Calculated properties

a parallel bilayer of MoS2 sliding from AbA BcB to AbA CaC stacking, under a vertical pressure of 4 GPa, sites lettered from the bottom, anions in capitals | rev-vdW-DF2 (remark: not checked against measurements) | in-plane lattice constant held at the single-layer value 3.163 Å | change in the electrostatic potential jump, upper minus lower vacuum 224.3 mV | switchable vertical polarization in 2D (half the absolute difference in areal dipole density between the two states) 0.993 pC/m | 2D elastic coefficient C11 for an individual layer 137.9 N/m | 2D elastic coefficient C12 for an individual layer 32.2 N/m
a 5-layer stack of BN in Ab Bc Ab Ba Ab stacking, sites lettered from the bottom, anions in capitals | r²SCAN+rVV10 | in-plane lattice constant held at the single-layer value 2.498 Å
an 8-layer stack of WSe2 in AbA BcB CaC AbA BcB CaC AbA BcB stacking, sites lettered from the bottom, anions in capitals | optB86b-vdW (remark: not checked against measurements) | in-plane lattice constant held at the single-layer value 3.297 Å | per-interface interlayer cohesive energy 24.88 meV/Å² | potential step ΔV (upper minus lower vacuum) -355.2 mV | 2D polarization Pz (+z upward, normal to the layers) -3.145 pC/m